DFT results

(101) face of alpha-cristobalite SiO$_2$ carrying 4.9 hydroxyls per square nanometre as single silanols, C atom (in C10H10ClHf; bonded to H, 2 C and Hf; one of 10 alike) of the adsorbed product of the step O-H* + HfCp2Cl2 → O-Hf(C5H5)2Cl* + HCl, coverage 0.61 per nm² by HSE06 ΔSCF on r²SCAN+rVV10 geometries (remark: its lab check passed, but had no case like this; the product may have lower forms) -> C 1s binding energy (referenced to the vacuum level of the adsorbate-free surface, calibrated to one measured line) 290.65 eV
adsorbate-free Ru(0001), C atom (bonded to H and 2 C; one of 2 alike) of intact adsorbed PhSH, coverage 0.99 per nm² by r²SCAN ΔSCF on r²SCAN+rVV10 geometries (remark: its lab check passed, but had no case like this; at best metastable, as a reacted form is lower) -> C 1s core-level binding energy relative to E$_F$ (calibrated against one experimental peak) 284.54 eV
bare Si(100), with buckled dimers (p(2×2)), C atom (bonded to O and 2 C, and to Si of the surface) of intact adsorbed acetone, coverage 0.85 per nm² by PBEsol ΔSCF on r²SCAN+rVV10 geometries -> C 1s binding energy (referenced to the vacuum level of the adsorbate-free surface, calibrated to one measured line) 290.55 eV